* ZrTi3Si4 [Pmm2]: PBE DOS within ~0.2 eV of EF 0.479 states/eV per atom
* Ga2PSb [R3m], -3% biaxial strain in the (0001) plane: revTPSS DOS within ~0.2 eV of EF 0.052 states/eV per atom, strain-induced change in total energy 19.53 meV per atom, average in-plane stress (σxx + σyy)/2 (tensile > 0) -4.462 GPa
* VMoSi2 [Pmmm]: SCAN DOS within ~0.2 eV of EF 0.644 states/eV per atom, average vF 5.109 10⁵ m/s
* VWN2 [Pmm2], +0.8% biaxial strain in the (001) plane: PBEsol DOS within ~0.2 eV of EF 0.470 states/eV per atom, strain-induced change in total energy 3.059 meV per atom, average in-plane stress (σxx + σyy)/2 (tensile > 0) 6.823 GPa
* TaN [P6_3/mmc], -1% biaxial strain in the (11-20) plane: LDA DOS within ~0.2 eV of EF 0.169 states/eV per atom, average vF 4.346 10⁵ m/s
* CdSrHg2 [Fm-3m]: r2SCAN DOS within ~0.2 eV of EF 0.477 states/eV per atom, average vF 8.851 10⁵ m/s
* TiNb3Ru4 [Cmmm]: PBE DOS within ~0.2 eV of EF 1.044 states/eV per atom
* Sn3Ge2 [R-3m]: r2SCAN+rVV10 DOS within ~0.2 eV of EF 0.510 states/eV per atom
* TaNb2B2 [P4/mbm], +4.5% biaxial strain in the (001) plane: vdW-DF-C09 DOS within ~0.2 eV of EF 0.350 states/eV per atom
* HfCo2Si [P4/mmm], +0.5% uniaxial strain along [110]: PBEsol DOS within ~0.2 eV of EF 0.718 states/eV per atom, strain-induced change in total energy 0.196 meV per atom, stress along the uniaxial loading direction (positive for tension) 0.977 GPa
* Ag2I3 [R-3c]: GFN1-xTB (tight binding) DOS within ~0.2 eV of EF 1.035 states/eV per atom, elastic constant C11 60.50 GPa, elastic constant C12 51.19 GPa, elastic constant C13 44.39 GPa, elastic constant C33 57.52 GPa, elastic constant C44 -11.85 GPa
* NbWSe4 [P-6m2], -4.5% uniaxial strain along [1-100]: GFN1-xTB (tight binding) DOS within ~0.2 eV of EF 0.738 states/eV per atom, strain-induced change in total energy 12.81 meV per atom, stress along the uniaxial loading direction (positive for tension) -4.953 GPa
* Cu2Ag5In3 [Pm], -3% biaxial strain in the (001) plane: r2SCAN DOS within ~0.2 eV of EF 0.324 states/eV per atom
* C15 ZrZn2 [Fd-3m], at 6 GPa: LDA DOS within ~0.2 eV of EF 1.190 states/eV per atom
* MgIn2As2 [R-3m]: PBEsol DOS within ~0.2 eV of EF 0.114 states/eV per atom
* SiPb [P6_3mc]: RPBE DOS within ~0.2 eV of EF 0.065 states/eV per atom
* BaCuSnO4 [I4mm], at 8 GPa: PBE (remark: doubtful) DOS within ~0.2 eV of EF 0.124 states/eV per atom
* CuO, isolated sheet, -1.2% uniaxial strain in its plane, at right angles to a shortest lattice vector: PBEsol DOS within ~0.2 eV of EF 0.440 states/eV per atom, σ2D (uniaxial, tensile positive) -0.906 N/m
* NaCl-type SnAs, at 4 GPa: r2SCAN DOS within ~0.2 eV of EF 0.288 states/eV per atom, average vF 15.80 10⁵ m/s
* TaMoIrCo5 [Amm2], +1% biaxial strain in the (001) plane: PBE DOS within ~0.2 eV of EF 0.804 states/eV per atom, spin polarisation in the vicinity of the Fermi level 8.47 %, maximum local spin moment 0.718 μB, strain-induced change in total energy 3.405 meV per atom, average in-plane stress (σxx + σyy)/2 (tensile > 0) 4.695 GPa
* FePb2TaS6 [Fm-3m]: r2SCAN DOS within ~0.2 eV of EF 0.283 states/eV per atom, spin polarisation in the vicinity of the Fermi level -71.35 %, maximum local spin moment 3.668 μB
* Pt2SSeTe2 [Pm]: rev-vdW-DF2 DOS within ~0.2 eV of EF 0.323 states/eV per atom
* MoPtSe2Te2, isolated sheet, on the lattice of ZrPtSe2Te2: LDA DOS within ~0.2 eV of EF 0.817 states/eV per atom, spin polarisation in the vicinity of the Fermi level 12.95 %, maximum local spin moment 0.376 μB
* AuInSn3 [Cc], -1% uniaxial strain along [001]: PBE DOS within ~0.2 eV of EF 0.406 states/eV per atom, strain-induced change in total energy 0.433 meV per atom, stress along the uniaxial loading direction (positive for tension) -0.482 GPa